Ge3Ti3V2(0001) slab (P6_3/mcm, hexagonal) by PBEsol => electron work function 3.90 eV
N5TaY4(130) slab (I4, tetragonal) by r2SCAN => electron work function 1.67 eV
Ga3Lu5(11-22) slab (P6_3/mcm, hexagonal) by r2SCAN => electron work function 3.31 eV
Cu5Au (Cmmm), (151) surface by r2SCAN => electron work function 4.71 eV
Ti5N2 (C2/c), (100) surface by r2SCAN => electron work function 3.89 eV
hexagonal B2V(10-11) slab by r2SCAN => electron work function 4.68 eV; vs experimental value: B2V (P6/mmm): work function = 3.95 eV (Richardson work function, thermionic emission)
YCu2Si2 (I4/mmm), (102) surface by r2SCAN => electron work function 3.62 eV
Fe3Ni12Zn(112) slab (P4/mmm, tetragonal) by r2SCAN => electron work function 4.56 eV
Ti5Te8 (C2/m), (31-2) surface by r2SCAN => electron work function 4.38 eV
CNb2P MAX phase(10-10) slab by PBEsol => electron work function 4.37 eV
Al2Si2Y(10-11) slab (P-3m1, trigonal) by r2SCAN => electron work function 3.48 eV
rock-salt NTi(100) slab by r2SCAN => electron work function 2.74 eV; vs experimental value: NTi (Fm-3m): work function = 4.5 eV (approximate value)
AsCuGeTi(111) slab (P4/nmm, tetragonal) by r2SCAN => electron work function 4.51 eV
Y2Ga7 (C2/m), (11-2) surface by r2SCAN => electron work function 3.85 eV
N2Sc3Zn(10-10) slab (P6_3/mmc, hexagonal) by r2SCAN => electron work function 2.96 eV
Hf2N2Ti(101) slab (C2/m, monoclinic) by r2SCAN => electron work function 2.62 eV
YCoSi2 (Cmcm), (111) surface, no spin by r2SCAN => electron work function 4.24 eV
BaIrGa6 (P4/mmm), (001) surface by r2SCAN => electron work function 2.24 eV
Ca3Hg (Pnma), (010) surface by r2SCAN => electron work function 2.58 eV
CaCu6Ge2(113) slab (P4/mmm, tetragonal) by r2SCAN => electron work function 4.19 eV
Co3Fe2(001) slab (I4/mmm, tetragonal) by r2SCAN => electron work function 4.00 eV
Y5Pb3 (P63/mcm), (11-22) surface by r2SCAN => electron work function 3.52 eV
Ti3N2 (R-3c), (01-15) surface by r2SCAN => electron work function 3.18 eV
Al2Ge2Tb(10-12) slab (P-3m1, trigonal) by r2SCAN => electron work function 4.18 eV